Simulation summary

Calculations on the band of the O-H stretch of weakly hydrogen-bonded OH bonded to Si (one mode per cell) at the reacting site before the step O-H* + Si(nPr)Cl3 → O-SiCl3* + C3H8 on α-cristobalite SiO2(101) with 4.9 single silanols per nm² (1.6 nm² cell) with r2SCAN+rVV10 (remark: such values missed their lab check in r2SCAN+rVV10) yield a harmonic vibrational frequency of 3697 cm⁻¹ and a harmonic wavenumber ν̃ of the deuterated analogue (D instead of H) of 2693 cm⁻¹.